Computed values

r2SCAN gives rhombohedral Mg2AlNbO6 [R3] a ΔHf of -3.02 eV/atom. r2SCAN gives orthorhombic BaCaSb2Te5 [Cmcm] (non-spin-polarized) a ΔHf of -0.89 eV/atom. r2SCAN gives orthorhombic Bi2TeO6 [Cmce] a ΔHf of -1.25 eV/atom. r2SCAN gives tetragonal Mg2Rh5ZnB2 [P4/mbm] a ΔHf of -0.63 eV/atom. r2SCAN predicts that orthorhombic CuCr3TeS4 [Pna2_1] has a ΔHf of -0.75 eV/atom. r2SCAN gives orthorhombic Ba2HfOS3 [Cmcm] a ΔHf of -2.64 eV/atom. r2SCAN predicts that tetragonal Mn2NF [P4/nmm] has a ΔHf of -1.24 eV/atom. r²SCANh predicts that CsGaTe2 [P63mc] has a ΔHf of -0.81 eV/atom. r2SCAN predicts that orthorhombic Sr2RhO5 [Pnma] has a ΔHf of -1.94 eV/atom. r²SCAN+rVV10 gives monoclinic AuTaSe [P2/m] a ΔHf of -0.45 eV/atom. r2SCAN predicts that trigonal CaY2Ag2O5 [P3m1] has a ΔHf of -2.60 eV/atom. r²SCAN+U predicts that monoclinic CoMn2O5 [Cc] has a ΔHf of -1.69 eV/atom. r2SCAN gives monoclinic B4C [Cc] a ΔHf of -0.12 eV/atom. In experiments on B4C (R-3m), the formation enthalpy is -71.13 kJ/mol (298 K). r²SCANh predicts that Au2NbSbO6 [C2/m] has a ΔHf of -1.47 eV/atom. r2SCAN gives cubic Cs2AgErBr6 [Fm-3m] a ΔHf of -1.83 eV/atom. r²SCAN+rVV10 gives CsTlCrGeBr6 [I4/m] a ΔHf of -1.08 eV/atom. r2SCAN predicts that orthorhombic W2RhZn [Pmma] has a ΔHf of -0.17 eV/atom. PBEsol predicts that tetragonal Sr2CaSe [P4/nmm] has a ΔHf of -0.97 eV/atom. revTPSS gives orthorhombic YMg2Pt [Cmcm] a ΔHf of -0.64 eV/atom. r²SCAN+rVV10 predicts that tetragonal LiBaCuGeSe4 [I-4] has a ΔHf of -1.07 eV/atom. r2SCAN predicts that orthorhombic Cr3BC [Pnma] (non-spin-polarized) has a ΔHf of -0.04 eV/atom. r2SCAN gives monoclinic NaSbO(O2) [C2/m] a ΔHf of -1.09 eV/atom. r²SCAN+rVV10 gives orthorhombic BeVS3 [C222_1] a ΔHf of -0.78 eV/atom. r2SCAN predicts that rhombohedral Zr5FeAu2 [R-3m] has a ΔHf of -0.24 eV/atom. r2SCAN predicts that orthorhombic BaPdSc2O6 [Cmcm] has a ΔHf of -2.68 eV/atom. r²SCAN+rVV10 predicts that triclinic WSbO5 [P-1] has a ΔHf of -1.84 eV/atom. r2SCAN predicts that tetragonal Sr3RuO5 [P4/mbm] has a ΔHf of -2.48 eV/atom. r²SCAN+rVV10 predicts that monoclinic PtSbPS4 [P2_1/m] has a ΔHf of -0.31 eV/atom. r2SCAN gives NbN2 [C2/m] a ΔHf of -0.82 eV/atom. r2SCAN predicts that tetragonal YMnO4 [I4_1/amd] has a ΔHf of -2.64 eV/atom. r2SCAN gives Co2O(AsO4) [C2/c] a ΔHf of -1.26 eV/atom. r2SCAN predicts that hexagonal Fe2SnGe [P6/mmm] has a ΔHf of 0.06 eV/atom.